* rhenium cluster (n = 4) on a monolayer MoS2 support, lowest form found, unreacted with the surface: r²SCAN+rVV10 (remark: this method missed its lab check; rests on an intact structure that is metastable against reacting with the surface) excess energy per atom relative to the bulk metal 3.57 eV, E_b/n relative to isolated gas-phase atoms (positive = bound) 4.39 eV
* a 6-atom Al cluster on TiN(111), with a full layer of F in the places of the next N, lowest form found, unreacted with the surface: RPBE (remark: the same calculation in r2SCAN+rVV10 missed its lab check; rests on an intact structure that is metastable against reacting with the surface; a cluster changed between flat and heaped in this method; an idealized termination) excess energy per atom relative to the bulk metal 1.29 eV, E_b/n relative to isolated gas-phase atoms (positive = bound) 1.87 eV, energy to split into supported clusters of 4 and 2 atoms 3.35 eV, energy to split into supported clusters of 3 and 3 atoms 3.42 eV
* supported W_6 cluster on bare m-WO3(001), lowest form found, unreacted with the surface: rev-vdW-DF2 (remark: the same calculation in r2SCAN+rVV10 missed its lab check; rests on an intact structure that is metastable against reacting with the surface) excess energy per atom relative to the bulk metal 2.04 eV, E_b/n relative to isolated gas-phase atoms (positive = bound) 6.69 eV, energy to split into supported clusters of 3 and 3 atoms 1.10 eV
* Pd_3 on clean distorted-cubic TaN(100), lowest form found, unreacted with the surface: RPBE (remark: the same calculation in r2SCAN+rVV10 missed its lab check; this method wrongly makes the bulk metal magnetic; a soft, vacancy-free slab, unlike the real crystal) excess energy per atom relative to the bulk metal 0.45 eV
* a 3-atom Fe cluster on Si(111), with one CH3 on each top Si atom, lowest form found, unreacted with the surface: DFT (PBEsol) (remark: the same calculation in r2SCAN+rVV10 missed its lab check; an atom lies within the surface; the lowest form lies wholly beneath the top layer; the flat form isn't level) excess energy per atom relative to the bulk metal 1.00 eV, E_b/n relative to isolated gas-phase atoms (positive = bound) 4.65 eV
* 3-atom magnesium nucleus on the clean InP(110) surface, lowest form found, unreacted with the surface: rev-vdW-DF2 (remark: the same calculation in r2SCAN+rVV10 missed its lab check; may include a change of the surface itself; a cluster fell apart in this method; the flat form isn't level) excess energy per atom relative to the bulk metal -0.09 eV, E_b/n relative to isolated gas-phase atoms (positive = bound) 1.46 eV
* Mg_3 on clean β-Si3N4(0001), lowest form found, unreacted with the surface: rev-vdW-DF2 (remark: the same calculation in r2SCAN+rVV10 missed its lab check; the surface is metastable, as it has a lower form) excess energy per atom relative to the bulk metal -1.56 eV, E_b/n relative to isolated gas-phase atoms (positive = bound) 2.93 eV
* Pd_6 cluster adsorbed on Ag(111), lowest form found, unreacted with the surface: RPBE (remark: the same calculation in r2SCAN+rVV10 missed its lab check; rests on an intact structure that is metastable against reacting with the surface; this method wrongly makes the bulk metal magnetic) excess energy per atom relative to the bulk metal 0.58 eV
* adsorbed Ag6 cluster on an α-cristobalite SiO2(101) slab with areal densities of 2.4 nm⁻² for OSi(CH3)3 and 2.4 nm⁻² for OH, lowest form found, unreacted with the surface: DFT (PBEsol) (remark: the same calculation in r2SCAN+rVV10 missed its lab check; may include a change of the surface itself; an atom lies within the surface; a lower flat form between the capping groups may have been missed; a cluster changed between flat and heaped in this method; the flat form isn't level) excess energy per atom relative to the bulk metal 1.35 eV, E_b/n relative to isolated gas-phase atoms (positive = bound) 1.73 eV, energy to split into supported clusters of 4 and 2 atoms 1.76 eV, energy to split into supported clusters of 3 and 3 atoms 2.67 eV
* 3-atom cobalt cluster on the bare (110) surface of rutile TiO2, lowest form found, unreacted with the surface: r²SCAN+rVV10 (remark: this method missed its lab check; an atom lies within the surface; the lowest form lies wholly beneath the top layer; depends on the slab's thickness; the reference is hcp Co, though this method puts fcc lower) excess energy per atom relative to the bulk metal 1.65 eV